Calculations on ordered GaAs0.5Sb0.5 (Pmc2_1) with PBE yield a V/N of 26.8 A^3/atom.